Computed values

a-SnO2, reaction Sn-O + H2O → Sn-OH + H-O of one molecule with one Sn-O bond, at the bond with the lowest transition state found by r²SCAN+rVV10 (remark: barely checked against measurements; a learned potential made the glass; probably about 0.2 eV too low, to judge by coupled cluster on molecules; the search is unsure in glasses with a metal; the molecule may have easier ways to react; the attacked bond doesn't fully break) → energy barrier relative to the most stable pre-reaction complex at the bond 0.03 eV
β-phase Si3N4 (0001) surface functionalized with OH at 6.0 groups/nm² and NH at 6.0 groups/nm², etch step (*N)2Si(OH)2 + H2O(g) + H2O(g) → (*N)Si(OH)3 + *NH + H2O(g) (H2O breaking the Si-N back bond, with a second H2O as the proton's relay; once the site has reacted with 1 H2O; the site also has a dative bond to *NH2), 1.50 nm² cell by rev-vdW-DF2//r²SCAN+rVV10 (remark: r2SCAN+rVV10 missed its lab check on barriers; a higher saddle may lie on the way; includes the relief of any strain from the step before; the saddle covers only part of the step; the surface is metastable, as it has a lower form) → energy barrier from the adsorbed reactants to the transition state 1.30 eV, TS energy relative to isolated reactants 0.09 eV, backward activation energy Ea,b (adsorbed products as reference) 0.31 eV
densified glassy SiO2, reaction Si-O + HCl → Si-Cl + H-O of one molecule with one Si-O bond, at the bond with the lowest transition state found by r²SCAN+rVV10 (remark: barely checked against measurements; the glass is a bond-switching model; probably about 0.2 eV too low, to judge by coupled cluster on molecules; a higher saddle may lie on the way) → energy barrier relative to the most stable pre-reaction complex at the bond 0.62 eV
clean Ge(001)-(2×1) apart from the reaction site, reaction CH3* + H* → CH4(g) (recombinative desorption) at facing atoms of two dimer rows (Ge-CH3 and Sn-H), 2.56 nm² cell by rev-vdW-DF2//r²SCAN+rVV10 (remark: r2SCAN+rVV10 missed its lab check on barriers) → activation barrier 1.58 eV, energy barrier of the reverse surface reaction, from adsorbed products 1.77 eV